- GeSb2Se4 (R-3m): r2SCAN+rVV10 shear modulus 26 GPa, Young's modulus 64 GPa
- Ba8Sr7RuO2(O2)15 (P1): r2SCAN energy of formation -1.96 eV/atom